First-principles data

Task: estimate the LDA result for V$_{2}$GaC MAX phase.
Answer: density of electronic states g(E) within roughly 0.4 eV on either side of the Fermi level 0.542 states/eV per atom

Task: estimate the MACE-MPA-0 (machine-learned potential) result for Ca5Ag4Zn (P4/mmm).
Answer: formation enthalpy -0.3 eV atom⁻¹

Q: What does PET-OMat-S (machine-learned potential) give for Ta$_{2}$TiNb$_{3}$W$_{8}$Cr$_{2}$ (Pm)?
A: The volume per atom is 16 Å3/atom.

Task: estimate the LDA result for iridium replacing tantalum (3-fold site) in Ba$_{5}$Ta$_{4}$O$_{15}$ (P-3m1) (1 in every 4 substituted).
Answer: net magnetic moment of the simulation cell (spin only) 2 Bohr magnetons and largest local spin magnetic moment μ$_{spin}$ 0.970 Bohr magnetons

Q: What does rev-vdW-DF2 give for a (010) film of CsRbTlBi (about 9 Å thick (on the ordered crystal's own axes), with K for the outermost Rb)?
A: The WF is 2.4 eV.

Q: What does PET-OMat-S (machine-learned potential) give for the (100) surface of Sr2Pt2Al3 (C2/m) (14.6 Å film)?
A: The specific surface energy is 0.9 J/m2.

Q: What does r2SCAN give for hafnium replacing calcium in ordered Ba$_{0.75}$Ca$_{0.25}$ (C2/m) (1 in every 8 substituted)?
A: The substitutional energy is 2.9 eV.

Task: estimate the r2SCAN result for the (100) surface of LaGaAl3 (I4mm) (8.5 Å film).
Answer: ⟨d$_{NN}$⟩ 2.734 Å, distance between the top and bottom atomic planes of the slab 6.737 Å and smallest interatomic separation 2.532 Å